Calculated properties

Within MACE-MPA-0 (machine-learned potential), ordered Hf₀.₅Zr₀.₅O₂ (space group P2₁/c) is found to have an energy relative to the Pc structure of 31.74 meV/atom.